Simulation summary

compound, symmetry, case, functional, remark, result
HfO2, Pca21, "N on O's site next to interstitial H, charge -1, spin 1/2, on the O site with 3 Hf at a mean 2.10 Å, about C1 symmetry, nucleus: Hf with 7 O at 2.06 to 2.22 Å, 3.54 Å from the atom with the most spin", HSE06 hybrid DFT, this charge is never the stable one; the electron may be partly the host's own, Voronoi atomic spin population ρ 0.022 electrons; PAW-sphere s spin population of the atom 0.001 electrons; atomic d spin population ρ_d (PAW sphere) 0.021 electrons
the reaction AlCl3* → AlCl2* + Cl* on Al/Ir-terminated IrAl(110) precovered with 2.9 PF3 per nm², -, 1.02 nm² cell, RPBE//rev-vdW-DF2, -, activation energy from the adsorbed reactant 0.31 eV; transition-state energy relative to the gas-phase reactant -0.23 eV
Co, No. 225, "atomic Cl_ads on the (111) face, fcc-site Cl* at the step with bonds to 2 Co(edge) and 1 Co(terrace), 1 Cl* per 7.3 Å of close-packed B step (triangular microfacet), unreconstructed vicinal (332), 11.3 Å terraces", r²SCAN+rVV10 on rescaled PBEsol geometries, not checked against measurements, ΔE vs. lowest-energy terrace site -0.20 eV
amorphous Ga-Zn oxide (Ga:Zn = 2:1), -, metal with a share of the trapped electrons at an O vacancy (charge 0), LAK on r²SCAN geometries, such values missed their lab check; a learned potential made the glass; some sites include a lasting rearrangement of the glass, largest magnitude of the ⁷¹Ga quadrupole coupling constant C_Q over 52 sites where the metal is Ga 40.3 MHz; 1σ spread in the absolute ⁷¹Ga quadrupole coupling constant C_Q across 52 sites where the atom is Ga 6.8 MHz; mean magnitude of the ⁷¹Ga quadrupole coupling constant C_Q over the 46 sites bonded to 3 O 23.0 MHz; mean magnitude of the ⁷¹Ga quadrupole coupling constant C_Q over the 6 sites bonded to 4 O 18.1 MHz
amorphous In-Ga-Zn-O (In:Ga:Zn = 3:1:1), -, "Ga atom (neighbours O at 1.88, 1.96, 1.96 and 2.01 Å; H at 1.66 Å; nearest metal In at 2.95 Å; 1.66 Å from the defect) at an O vacancy with one H 2.8 Å away (charge -1; as H on metal; the missing O was bonded to 3 In and 1 Ga; the metals nearest to the vacant site are Ga at 1.4 Å, In at 2.0 Å, In at 2.5 Å, In at 3.6 Å and Ga at 3.9 Å)", r2SCAN meta-GGA, "not checked against measurements; a learned potential made the glass; metals trap two of the electrons, and in HSE06 such forms are almost never as stable as charge +1; without the cell's charged background, about 0.2 eV higher per unit of positive charge; with the core hole its sign may differ", "ΔE_B(Ga 1s, initial state) with respect to the pristine-film Ga average 0.07 eV; defect-induced initial-state shift in the Ga 1s binding energy of the same atom -0.02 eV"
"ZrO₂ (tetragonal, P42/nmc, (100) orientation) between the Ta-terminated (111) faces of two TaN electrodes shorted together", -, "8 cation planes thick, polar-phase lattice imposed, pseudocubic Miller indices, fourfold axis in the interface plane along the polar phase's long axis, rock-salt TaN strained to the film, atomically sharp single-domain model", TASK on r²SCAN+rVV10 geometries, not checked against measurements; an electrode reconstructed, OOP electric field magnitude in the film 1.4 MV/cm
substitutional Ti at the Si site near the interface between SiO₂ and the polar faces of 4H-SiC, -, "1.3 Å into the amorphous SiO2 from interface 2, the C face, (000-1), of 4H-SiC against SiO2, at a site bonded to 1 C + 3 O", r2SCAN meta-GGA, one site in one model; shallow levels aren't counted, equilibrium defect charge for any Fermi-level position in the band gap of 4H-SiC 0.00 e
gaseous Pt(CO)3(NH3), -, name: amminetricarbonylplatinum, binary-encounter-Bethe (BEB) theory on Hartree-Fock orbitals with an ωB97M-V threshold, not checked against measurements, "electron-impact ionization rate constant (Maxwellian EEDF, T_e = 2 eV) 5.6e-16 m³/s; electron-impact ionization rate constant (Maxwellian EEDF, T_e = 3 eV) 3.7e-15 m³/s"